r²SCAN+rVV10 predicts that Ru_ad on free-standing ML 2H-MoS2 (remark: such values missed their lab check) has a transition level above valence band (+1/0) of 0.56 eV, a transition level below conduction band (+1/0) of 1.21 eV, a transition level relative to the vacuum level (+1/0) of -5.60 eV, a transition level above valence band (0/-1) of 1.62 eV, a transition level below conduction band (0/-1) of 0.15 eV and a transition level relative to the vacuum level (0/-1) of -4.54 eV.
DD-RSH-CAM + a hydrogenic model with r²SCAN's band mass gives a substitutional Si impurity (Si(Te)) in trigonal Te (P3_121) (remark: an unsure finite-size correction; spin-orbit coupling matters here, and is left out; this method missed its lab check) a transition level above valence band (-1/-2) of 0.00 eV and a transition level below conduction band (-1/-2) of 0.44 eV.
dielectric-dependent range-separated hybrid r²SCAN predicts that Co_W in free-standing monolayer 2H-WSe2 (remark: such values missed their lab check) has a transition level above valence band (+1/0) of 0.57 eV, a transition level below conduction band (+1/0) of 2.01 eV, a transition level relative to the vacuum level (+1/0) of -5.20 eV, a transition level above valence band (0/-1) of 1.43 eV, a transition level below conduction band (0/-1) of 1.15 eV and a transition level relative to the vacuum level (0/-1) of -4.33 eV.
r²SCAN+rVV10 with HSE06 band edges predicts that an interstitial Si atom (Si(i)) in zinc-blende GaSb (remark: an unsure finite-size correction; a lower state may be missing; spin-orbit coupling matters here, and is left out; a charge may not be stable) has a transition level above valence band (+2/+1) of 0.55 eV, a transition level below conduction band (+2/+1) of 0.33 eV, a transition level above valence band (+1/0) of 0.63 eV, a transition level below conduction band (+1/0) of 0.25 eV, a transition level above valence band (0/-1) of 0.87 eV and a transition level below conduction band (0/-1) of 0.01 eV.